First-principles data

Compound, Space group, Case, Functional, "Optimised power factor S²σ for hole doping (directional mean, model calibrated on full matrix elements) [μW/(cm K²)]"
ScAgSe2, P-3m1, carriers: holes, "a model fitted to full electron-phonon transport (PBEsol, on bands fitted to HSE06's, with spin-orbit coupling)", 4.0
WTeSe, P-6m2, carriers: holes, "a model fitted to full electron-phonon transport (PBEsol, on bands fitted to HSE06's, with spin-orbit coupling)", 42
Ge3Si, P-4m2, -, "a model fitted to full electron-phonon transport (PBEsol, on bands fitted to HSE06's, with spin-orbit coupling)", 47
SnCoNb, F-43m, carriers: holes, "a model fitted to full electron-phonon transport (PBEsol, on bands fitted to HSE06's, with spin-orbit coupling)", 56
GaSiAsSe, P-3m1, -, "a model fitted to full electron-phonon transport (PBEsol, on bands fitted to HSE06's)", 11
rock-salt SrTe, Fm-3m, carriers: holes, "a model fitted to full electron-phonon transport (PBEsol, on bands fitted to HSE06's, with spin-orbit coupling)", 5.5
Be3CdSe4, Pmn21, carriers: holes, "a model fitted to full electron-phonon transport (PBEsol, on bands fitted to HSE06's, with spin-orbit coupling)", 7.3
WMo2Se2S4, Cmcm, -, "a model fitted to full electron-phonon transport (PBEsol, on bands fitted to HSE06's)", 33
Sn3AgPt2Th2Tm, P3m1, carriers: holes, "a model fitted to full electron-phonon transport (PBEsol, on bands fitted to HSE06's)", 36
AlGa3TeSe3, P3m1, carriers: holes, "a model fitted to full electron-phonon transport (PBEsol, on bands fitted to HSE06's, with spin-orbit coupling)", 5.4
MoWTe4, P-6m2, carriers: holes, "a model fitted to full electron-phonon transport (PBEsol, on bands fitted to HSE06's, with spin-orbit coupling)", 26
AlGa2P3, P3m1, -, "a model fitted to full electron-phonon transport (PBEsol, on bands fitted to HSE06's, with spin-orbit coupling)", 26
Al2GeTe, I-42d, carriers: holes, "a model fitted to full electron-phonon transport (PBEsol, on bands fitted to HSE06's, with spin-orbit coupling)", 12
LiAl3SiSb2, P3m1, carriers: holes, "a model fitted to full electron-phonon transport (PBEsol, on bands fitted to HSE06's, with spin-orbit coupling)", 20
Al3InSb4, P-43m, -, "a model fitted to full electron-phonon transport (PBEsol, on bands fitted to HSE06's, with spin-orbit coupling)", 24
CuBTe2, I-42d, carriers: holes, "a model fitted to full electron-phonon transport (PBEsol, on bands fitted to HSE06's, with spin-orbit coupling)", 74